Within DFT-r2SCAN, In2GaP3 [I-4m2] (on the lattice of In2AlP3) is found to have an electron effective mass m* of 0.10 m0.
trigonal Al2ScN3 [P3m1] was studied in PBE+D2, where its electron effective mass m* equals 1.09 m0.
Cs4ICl3 [Im-3m] was studied in DFT-PBE, where its electron effective mass m* equals 0.35 m0.
cubic diamond (C) (+0.8% (001) biaxial strain) was studied in DFT-r2SCAN, where its electron effective mass m* equals 0.38 m0. In the lab, unstrained C (diamond, Fd-3m) shows an electron mass of 0.386 m_e (single crystal, conductivity, time-resolved cyclotron resonance).
GeC [R-3m] (+2.4% uniaxial strain along [0001], other dimensions held) was studied in RPBE, where its electron effective mass m* equals 0.30 m0.
tetragonal Ga2ScYN4 [P4mm] was studied in mBJ (remark: doubtful), where its electron effective mass m* equals 0.43 m0.
cubic NiTiGe [F-43m] (using the TiPtGe cell parameters) was studied in rSCAN, where its electron effective mass m* equals 1.07 m0.
Within DFT-PBEsol, tetragonal ZnBeS2 [P-4m2] (uniaxial strain ∥ [100]: -1.2%) is found to have an electron effective mass m* of 0.40 m0.
tetragonal BeLiSb [P4/nmm] was studied in AM05 (remark: doubtful), where its electron effective mass m* equals 0.30 m0.
2H-SnS2 [P-3m1] (+1.5% biaxial strain in the (0001) plane) was studied in r²SCAN+rVV10, where its electron effective mass m* equals 0.43 m0.
MgZnF4 [I41md] was studied in DFT-PBEsol, where its electron effective mass m* equals 0.49 m0.
Within DFT-PBEsol, RbN3 [P4/mmm] is found to have an electron effective mass m* of 0.62 m0.